{"compound": "YB3O6", "space_group": "Ibam, No. 72", "system": "Mg at the Y position", "method": "r2SCAN with HSE06 band edges", "remark": "further charges may be stable", "unpaired-spin count for q = 0": 1, "unpaired-spin count for q = -1": 0.00}
{"compound": "(100) SnS2 surface", "space_group": "Fd-3m, No. 227", "system": "SnS2 termination above SnS2", "method": "DFT-r2SCAN", "occupied surface-state energy relative to the VBM [eV]": 0.56, "azimuthally averaged tensile surface stress [N/m]": 0.7}
{"compound": "Pt2KS3", "space_group": "R-3m, No. 166", "system": "Cl at the S position", "method": "DFT-HSE06", "(+/0) level relative to the valence band maximum [eV]": 1.13, "(+/0) level's depth below the conduction band minimum [eV]": 0.98, "(0/-) level relative to the valence band maximum [eV]": 1.79, "(0/-) level's depth below the conduction band minimum [eV]": 0.32}
{"compound": "HgCd3S4", "space_group": "P-43m", "system": "N on S's site", "method": "r2SCAN+rVV10 with HSE06 band edges", "remark": "further charges may be stable", "unpaired-spin count for q = +3": 2, "unpaired-spin count for q = +2": 1, "unpaired-spin count for q = -1": 0.00}
{"compound": "SrSi7N10", "space_group": "Pc, No. 7", "system": "C at the N position, 2a site at (0.63, 0.13, 0.3)", "method": "r2SCAN with HSE06 band edges", "(0/-) level relative to the valence band maximum [eV]": 1.78, "(0/-) level's depth below the conduction band minimum [eV]": 3.55}
{"compound": "(110) Cd2GeSiP4 surface", "space_group": "I-4, No. 82", "system": "P termination above CdGe, from the bulk band edges", "method": "DFT-r2SCAN", "ionisation energy [eV]": 5.46}
{"compound": "AlSr2GeP", "space_group": "P2_1/m, No. 11", "system": "O at the P position", "method": "DFT-HSE06", "(+/0) level relative to the valence band maximum [eV]": 0.67, "(+/0) level's depth below the conduction band minimum [eV]": 0.02}
{"compound": "SrBa2As4", "space_group": "Fdd2, No. 43", "system": "Se at the As position, Wyck. 16b, frac. coords. 0.09 0.33 1.0", "method": "r2SCAN+rVV10 with HSE06 band edges", "(+/0) level relative to the valence band maximum [eV]": 0.48, "(+/0) level's depth below the conduction band minimum [eV]": 0.70, "(0/-) level relative to the valence band maximum [eV]": 0.76, "(0/-) level's depth below the conduction band minimum [eV]": 0.42}